We ran ωB97M-V//r²SCAN+rVV10 with a CCSD(T) cluster correction on the reaction O-H* + SiMe2(NMe2)2 → O-SiMe(NMe2)2* + CH4 (first ligand exchange) on silanol-terminated SiO₂(101) in the α-cristobalite structure, α_OH = 4.9 OH/nm² (single silanols only) (1.63 nm² cell) (remark: r2SCAN+rVV10 missed its lab check on barriers) and found that its activation barrier (from the adsorbed state) is 2.14 eV, its transition-state energy (relative to the separated reactants) is 1.18 eV, its reverse barrier (from the adsorbed products) is 3.40 eV and its overall barrier (largest rise from any state to a later one, desorption included) is 2.14 eV.

When the reaction SiH2Cl2(g) → SiHCl2* + H* (dissociative adsorption) at the two atoms of one dimer (bare Si and bare Si) on clean Si(001)-(2×1) surface (2.36 nm² cell) is calculated with HSE06-D3(BJ)//r²SCAN+rVV10 (remark: r2SCAN+rVV10 missed its lab check on barriers), the activation barrier (from the adsorbed state) is 0.15 eV, the transition-state energy (relative to the separated reactants) is -0.39 eV, the reverse barrier is 2.12 eV and the overall barrier (largest rise from any state to a later one) is 0.15 eV.